First-principles data

r2SCAN-D4/SMD//B3LYP-D4 run on cleavage of the Si–H bond in the silicon cluster model SiH(SiH3)2–H by HF in aqueous solution, 1 further explicit water, etchant at 1 mol/L, direct path with no adduct (remark: this method missed its lab check) finished: maximum Gibbs energy rise from the reactants or any minimum to a later transition state at 25 °C = 132.8 kJ/mol, base-10 logarithm of the per-bond Eyring rate in s⁻¹ at 25 °C and an etchant concentration of 1 mol L⁻¹ = -10.5
LC-ωPBE-D3(BJ)/SMD//B3LYP-D4 run on aqueous Si(OH)3-OSiH3 + H3PO4 reaction (Si–O cleavage, SiO2 cluster model), 2 further explicit waters, etchant at 1 mol/L, associative path (remark: this method missed its lab check) finished: maximum Gibbs energy rise from the reactants or any minimum to a later transition state at 25 °C = 60.7 kJ/mol, base-10 logarithm of the per-bond Eyring rate in s⁻¹ at 25 °C and an etchant concentration of 1 mol L⁻¹ = 2.2